Simulation summary

- monoclinic Sn6SSe5(010) surface in C2/m, monoclinic, 18.9 Å thick: SCAN+rVV10 E_vac − E_F 4.2 eV
- monoclinic PtNi2Cu3(010) surface in Cm, monoclinic, 6.5 Å thick: HSE06 (remark: doubtful) E_vac − E_F 4.3 eV
- orthorhombic W2B3(100) surface in Imm2, orthorhombic, 6.1 Å thick: N12 E_vac − E_F 4.8 eV
- ZrAu2, (110) film, about 10 Å thick, with Cd for the outermost Au: PBEsol E_vac − E_F 4.2 eV
- Ti2C, film with its surfaces parallel to the (100) planes, roughly 10 Å in thickness, outermost Ti sites occupied by Ta: LDA E_vac − E_F 3.8 eV
- Sc3RhCu2, (10-10) film, about 8 Å thick ({211} on the underlying cubic axes), with Ni for the outermost Cu: r2SCAN E_vac − E_F 3.3 eV
- monoclinic Ti3V2N4(110) surface in C2/m, monoclinic, 11.1 Å thick: PBEsol E_vac − E_F 3.9 eV
- Mn6Co5Ga in Cmmm, (010) surface, 12.0 Å film: HSE06 E_vac − E_F 4.0 eV
- hexagonal Hf3N(11-20) surface in P6322, hexagonal, 11.0 Å thick: PBEsol E_vac − E_F 3.4 eV
- CaLa in P4/nmm, (110) surface, 7.9 Å film: WC E_vac − E_F 1.8 eV
- orthorhombic SrMg2Pt(001) surface in Cmcm, orthorhombic, 16.2 Å thick: LDA E_vac − E_F 3.3 eV
- orthorhombic MgLa2(001) surface in Cmcm, orthorhombic, 14.3 Å thick: PBEsol (remark: doubtful: the cells may differ in a second way, such as a distortion that only some of them made, so their differences needn't come from the stated change) E_vac − E_F 3.2 eV
- tetragonal Pd5Zn2Al(100) surface in I4/mmm, tetragonal, 8.0 Å thick: PBEsol (remark: doubtful) E_vac − E_F 4.7 eV
- Si2Te, neutral silicon vacancy defect (Vac_Si) (next to 2 Si and 2 Te) in a sheet, 24 atoms per supercell: optB86b-vdW (remark: doubtful) E_vac − E_F 4.3 eV
- tetragonal BaPt4Si4(001) surface in I4/m, tetragonal, 9.2 Å thick: r2SCAN E_vac − E_F 4.0 eV
- tetragonal CuIn5(100) surface in I4/mcm, tetragonal, 3.5 Å thick: r²SCAN+SOC E_vac − E_F 4.1 eV
- tetragonal RuPtNi2(110) surface in P4/mmm, tetragonal, 11.2 Å thick: HSE06 E_vac − E_F 5.0 eV
- NbV5 in P-3m1, (10-10) surface, 14.8 Å film: SOGGA E_vac − E_F 3.9 eV
- tetragonal TiPt2Al(110) surface in P4/mmm, tetragonal, 8.0 Å thick: r2SCAN E_vac − E_F 4.6 eV
- hexagonal Ti4InSbN2(11-20) surface in P-6m2, hexagonal, 7.9 Å thick: HSE06 E_vac − E_F 3.7 eV
- Zr2Ge, (100) film, about 10 Å thick, with Hf for the outermost Zr: PBEsol E_vac − E_F 3.8 eV
- Y2ZnSn in P21/m, (010) surface, 6.3 Å film: BEEF-vdW E_vac − E_F 3.7 eV
- TiRuRhZn, (110) film, about 8 Å thick, with Ir for the outermost Rh: optB86b-vdW E_vac − E_F 4.9 eV
- monoclinic HfZr2NbS8 in C2/m, monoclinic, nanosheet, 2-layer: MS1 E_vac − E_F 5.5 eV